Q: What does DFT-r2SCAN give for Co substituting for Mn in Nb6MnAl (Pm-3) (1 in 4)?
A: The substitution energy is -0.4 eV.